With HISS, we obtain for D019 InNi$_{3}$ (-2.4% axial strain along [1$\bar{1}$00] at fixed cross-section) a total magnetic moment per atom of 0.61 μB/atom. With r²SCAN+rVV10, we obtain for antiperovskite tetramanganese nitride [Pm$\bar{3}$m] (+1.5% axial strain along [001] at fixed cross-section) a total magnetic moment per atom of 2.83 μB/atom. In experiments on unstrained Mn4N (ε, Pm-3m), the saturation moment per atom is 0.228 μB (77 K, magnetic measurement). With r²SCAN+rVV10, we obtain for BaFeSeO6 [P312] a total magnetic moment per atom of 0.22 μB/atom. Calculations on CrV$_{3}$B$_{8}$ [P6/mmm] with GGA-PBEsol yield a total magnetic moment per atom of 0.06 μB/atom. With r2SCAN meta-GGA, we obtain for RhAu [Fddd] a total magnetic moment per atom of 0.54 μB/atom. Calculations on TiZrCrRu [P4mm] with r2SCAN meta-GGA yield a total magnetic moment per atom of 0.42 μB/atom. With HSE06 hybrid DFT, we obtain for Li$_{5}$Mn [Cmmm] (keeping the MnPt$_{5}$ lattice) a total magnetic moment per atom of 0.69 μB/atom. Calculations on Zn$_{3}$Pt$_{6}$Mo$_{2}$Cr [Cmmm] with BLYP (remark: not the ground state) yield a total magnetic moment per atom of 0.26 μB/atom. Calculations on FeIr3 [P4/mmm] (+2.25% biaxial strain in the (001) plane) with PBEsol+SOC yield a total magnetic moment per atom of 0.00 μB/atom. With r2SCAN meta-GGA, we obtain for Mn2AlIn3 [Fmmm] a total magnetic moment per atom of 1.03 μB/atom. Calculations on Mn3Pd2 [P4/mmm] with GGA-PBEsol (remark: not the ground state; doubtful) yield a total magnetic moment per atom of 1.86 μB/atom. Calculations on VZr$_{2}$HfN$_{4}$ [P2/m] with HSE06 hybrid DFT yield a total magnetic moment per atom of 0.21 μB/atom. With HSE06 hybrid DFT, we obtain for Mn$_{2}$BaSb$_{2}$O [P4/mmm] a total magnetic moment per atom of 0.00 μB/atom. Calculations on Mn$_{3}$Ta$_{2}$Si [R$\bar{3}$m] with HSE06 hybrid DFT yield a total magnetic moment per atom of 1.36 μB/atom. With MS2, we obtain for Mg$_{3}$Ir$_{2}$Fe [P4/mmm] (remark: not the ground state) a total magnetic moment per atom of 0.49 μB/atom. Calculations on corundum vanadium sesquioxide ((10$\bar{1}$0) in-plane biaxial strain of -3%, no out-of-plane cell relaxation) with MGGAC yield a total magnetic moment per atom of 0.53 μB/atom. With PBEsol+SOC, we obtain for CuSrCl$_{4}$ [I4/mcm] (remark: not the ground state) a total magnetic moment per atom of 0.17 μB/atom. Calculations on AgCoSc$_{2}$ [P4/mmm] with GGA-PBEsol (remark: doubtful) yield a total magnetic moment per atom of 0.09 μB/atom. With HSE06 hybrid DFT, we obtain for Co$_{2}$MnGe [Fm$\bar{3}$m] (P = 10 GPa) a total magnetic moment per atom of 1.31 μB/atom. In the lab, Co2MnGe (Fm-3m) at ambient pressure shows a saturation moment per atom of 1.27 μB (magnetisation measurement). Calculations on hexagonal gadolinium oxysulfide with r2SCAN meta-GGA yield a total magnetic moment per atom of 2.80 μB/atom. With DFT-LDA, we obtain for AlNi$_{2}$Pd [P4/mmm] (ε_[001] = -1%, uniaxial) a total magnetic moment per atom of 0.11 μB/atom. Calculations on L12 PtFe$_{3}$ [Pm$\bar{3}$m] (biaxially strained by -3% in the (111) plane) with r²SCAN+SOC yield a total magnetic moment per atom of 2.30 μB/atom. Experiment gives unstrained PtFe3 (Cu3Au (L1_2) type, ordered, Pm-3m) a saturation moment per atom of 2.2 μB (extrapolated to 0 K, magnetization). With GGA-PBEsol, we obtain for Co5Ni [P4/mmm] (on the lattice of Rh5Ni) a total magnetic moment per atom of 1.60 μB/atom. Calculations on MnMgC$_{2}$O$_{6}$ [R$\bar{3}$] with GGA-PBEsol yield a total magnetic moment per atom of 0.50 μB/atom.